Computed values

CsRb2NbSe3Te [Cm, #8]
functional: r2SCAN+D3(BJ)
remark: doubtful: the cell and its end members may not have kept one structure
enthalpy of mixing ΔH_mix from the R3m end members Rb3NbSe3Te and Cs3NbSe3Te: -0.011 meV/atom